Calculated properties

bare Co(0001) surface, surface Co atom (bonded to 9 Co, and to O of the adsorbate; level with the adsorbate-free surface's top heavy atom; one of 2 alike) beside reacted MoOCl4 (split into Cl2MoO (on Co) and 2 × Cl (on Co)), adsorption density 1.19 nm⁻²; r²SCAN on r²SCAN+rVV10 geometries (remark: other products may be lower); Bader charge on Co in the ground state 0.12 e; final-state Bader charge of Co, including the core-hole charge 0.00 e; local spin moment ms(Co) in the ground state 1.81 μB; local spin magnetic moment on Co in the core-hole state 0.46 μB
clean Si-Co-Si trilayer-terminated CoSi₂(111), surface Co atom (bonded to 7 Si, and to Si of the adsorbate; 0.5 Å below the adsorbate-free surface's top heavy atom) beside reacted SiH3(NEt2) (split into C4H12NSi (on Co and Si) and H (on Co and Si)), adsorption density 0.91 nm⁻²; r²SCAN on r²SCAN+rVV10 geometries (remark: other products may be lower); Bader charge on Co in the ground state -1.19 e; final-state Bader charge of Co, including the core-hole charge -0.88 e